When trigonal CsLiIrF6 (P312) is calculated with r2SCAN meta-GGA, the magnetic polarization J is 0.073 T.
We ran r2SCAN meta-GGA on monoclinic BaAg2ZrF8 (P2/m) and found that its calculated minimum direct band gap is 2.92 eV.
When tetragonal Mn2Fe (I4/mmm) is calculated with r2SCAN meta-GGA, the maximum spin moment within an atomic sphere is 3.31 Bohr magnetons.
We ran r2SCAN meta-GGA on tetragonal Ca2Ir4ZnP3 (P-4m2) and found that its interband part of Im ε(ω) at a photon energy of 0.5 eV is 19, its interband part of Im ε(ω) at a photon energy of 0.75 eV is 31, its interband part of Im ε(ω) at a photon energy of 1 eV is 35, its interband part of Im ε(ω) at a photon energy of 1.25 eV is 34, its interband part of Im ε(ω) at a photon energy of 1.5 eV is 27 and its interband part of Im ε(ω) at a photon energy of 2 eV is 21.
We ran r2SCAN+rVV10 on PbGa2PaBr8 (P2/m) and found that its electron effective mass me* at 4° to [10−1] is 4.3 mₑ, its electron effective mass along b is 18 mₑ and its electron effective mass me* at 6° to [101] is 25 mₑ.
We ran r2SCAN meta-GGA on tetragonal BaFeNiAs2 (I-4m2) and found that its plasma frequency ωp is 2.33 eV, its Fermi-surface rms average of vF is 2.64 ×10⁵ m/s, its bulk resistivity × electron mean free path is 25.6 ×10⁻¹⁶ Ω m², its lowest free-carrier plasma energy is 1.61 eV, its largest principal plasma frequency is 2.61 eV and its ρ0λ along the best axis is 20.2 ×10⁻¹⁶ Ω m².
When monoclinic C4H7Cl3O (P2_1/c) is calculated with r2SCAN+rVV10, the energy offset between the first and second valence bands is 0.00 eV.
When trigonal SbPoCl (P3m1) is calculated with r2SCAN+rVV10, the atomic volume is 32 Å3/atom.
We ran HSE06 hybrid DFT on TlAlSi3O8 (P-1) and found that its calculated minimum direct band gap is 6.11 eV, its calculated Eg^SOC is 5.75 eV and its calculated smallest direct gap including spin–orbit coupling (SOC) is 5.87 eV.
We ran r2SCAN meta-GGA on orthorhombic K2NaScO3 (Cmme) and found that its effective electron mass in the a direction is 0.42 mₑ, its c-axis electron effective mass is 0.52 mₑ and its electron effective mass along b is 0.52 mₑ.
We ran r2SCAN meta-GGA on tetragonal palladium difluoride and found that its ratio of bulk to shear moduli (K/G) is 5.20, its compressional wave velocity is 4.70 km/s, its shear-wave speed cs is 1.84 km/s, its Debye velocity is 2.08 km/s, its Debye temperature is 257 K and its glass limit of κ_lat is 0.80 W/(m·K).
When cubic Ba2PdThO6 (Fm-3m) is calculated with r2SCAN meta-GGA, the highest zero-field quadrupole resonance frequency of the O nuclei is 1.72 MHz.